First-principles data

collision-limit rate theory on ωB97M-V//ωB97X-D3(BJ) run on the gas-phase protolysis Hf(NH2)2Cl2 + NH3 → Hf(NH2)3Cl + HCl (remark: this method missed its lab check on rates; no saddle was found, and the real rate may be far lower) finished: upper limit to log10 of the reaction efficiency k/k_coll at 100 °C (high-pressure limit) = -13.3, upper limit to log10 of the reaction efficiency k/k_coll at 200 °C (high-pressure limit) = -10.5, upper limit to log10 of the reaction efficiency k/k_coll at 300 °C (high-pressure limit) = -8.7, upper limit to log10 of the reaction efficiency k/k_coll at 400 °C (high-pressure limit) = -7.4
collision-limit rate theory on ωB97M-V//ωB97X-D3(BJ) run on protonolysis reaction MoH₃Cl₂(g) + H₂(g) → MoH₄Cl(g) + HCl(g) (remark: this method missed its lab check on rates; no saddle was found, and the real rate may be far lower) finished: upper limit to log10 of the reaction efficiency k/k_coll at 100 °C (high-pressure limit) = -18.8, upper limit to log10 of the reaction efficiency k/k_coll at 200 °C (high-pressure limit) = -14.6, upper limit to log10 of the reaction efficiency k/k_coll at 300 °C (high-pressure limit) = -12.0, upper limit to log10 of the reaction efficiency k/k_coll at 400 °C (high-pressure limit) = -10.1
collision-limit rate theory on ωB97M-V//ωB97X-D3(BJ) run on protonolysis reaction Ti(CH₃)Cl₃(g) + HCOOH(g) → Ti(HCOO)(CH₃)Cl₂(g) + HCl(g) (remark: this method missed its lab check on rates; no saddle was found, and the real rate may be far lower; a second search found a slower path, over a saddle) finished: upper limit to log10 of the reaction efficiency k/k_coll at 100 °C (high-pressure limit) = -2.7, upper limit to log10 of the reaction efficiency k/k_coll at 200 °C (high-pressure limit) = -2.3, upper limit to log10 of the reaction efficiency k/k_coll at 300 °C (high-pressure limit) = -2.1, upper limit to log10 of the reaction efficiency k/k_coll at 400 °C (high-pressure limit) = -1.9